Simulation summary

crystal  space group  functional  E_f [eV per atom]
BaTaO₂N  #123  r2SCAN+rVV10  -2.66